We ran r²SCAN on Ca2Cd2P3 in C2/m, #12 and found that its total magnetic moment per atom is 0.0 Bohr magnetons per atom.

We ran r²SCAN on stillwellite (CeSiBO5) in P31, #144 (remark: the magnetic order is undecided) and found that its total magnetic moment per atom is 0.1 Bohr magnetons per atom.

When barium trisulfide in P-421m, #113 is calculated with HSE06, the total magnetic moment per atom is 0.0 Bohr magnetons per atom.

When As3Te4 in R-3m is calculated with LDA, the total magnetic moment per atom is 0.0 Bohr magnetons per atom.

When Ba8ZnNi7F32 in P1, #1 is calculated with r²SCAN+U (remark: the magnetic order is undecided), the total magnetic moment per atom is 0.0 Bohr magnetons per atom.

We ran r²SCANh on Ca2GaPbN in P21/m, #11 and found that its total magnetic moment per atom is 0.0 Bohr magnetons per atom.

When Pt3Be2 in P-3m1 is calculated with r²SCAN, the total magnetic moment per atom is 0.0 Bohr magnetons per atom.

We ran r²SCAN on spinel cobalt(II,III) sulfide and found that its total magnetic moment per atom is 0.0 Bohr magnetons per atom.

When BaTe2O6 in Cmcm, #63 is calculated with HSE06+D3, the total magnetic moment per atom is 0.0 Bohr magnetons per atom.

We ran r²SCAN+rVV10 on La3Pd4Zn4 in Immm, #71 and found that its total magnetic moment per atom is 0.0 Bohr magnetons per atom.

When YAg16Ga15Te8S24 in P1, #1 is calculated with r²SCANh, the total magnetic moment per atom is 0.0 Bohr magnetons per atom.

When ScInTe3 in C2/m, #12 is calculated with r²SCAN+rVV10, the total magnetic moment per atom is 0.0 Bohr magnetons per atom.

When zinc tetraborate in Cmcm, #63 is calculated with HSE06, the total magnetic moment per atom is 0.0 Bohr magnetons per atom.

We ran r²SCAN on HgRh2S4 in Fd-3m, #227 and found that its total magnetic moment per atom is 0.0 Bohr magnetons per atom.

We ran r²SCAN on Sc2GeO5 in C2/c, #15 and found that its total magnetic moment per atom is 0.0 Bohr magnetons per atom.

We ran r²SCAN on La2Ni5B4 in C2/m, #12 and found that its total magnetic moment per atom is 0.0 Bohr magnetons per atom.

When Cu15Mg8Ge8MoTe32 in I-4, #82 is calculated with r²SCAN+rVV10, the total magnetic moment per atom is 0.0 Bohr magnetons per atom.

When Ni5GeP in P4/mmm, #123 is calculated with PBEsol, the total magnetic moment per atom is 0.0 Bohr magnetons per atom.

When Mg2SiN4 in P-4, #81 is calculated with r²SCAN, the total magnetic moment per atom is 0.0 Bohr magnetons per atom.

We ran r²SCAN on YAuBi in F-43m and found that its total magnetic moment per atom is 0.0 Bohr magnetons per atom.

When Y8MnSc7O24 in P-1, #2 is calculated with r²SCAN0 (remark: the magnetic order is undecided), the total magnetic moment per atom is 0.1 Bohr magnetons per atom.

We ran r²SCAN on Ni2SiO4 in Pnma and found that its total magnetic moment per atom is 0.0 Bohr magnetons per atom.

We ran r²SCAN on Sc3TiN4 in Cmmm, #65 and found that its total magnetic moment per atom is 0.0 Bohr magnetons per atom.

We ran r²SCAN on zircon-type lutetium vanadate and found that its total magnetic moment per atom is 0.0 Bohr magnetons per atom.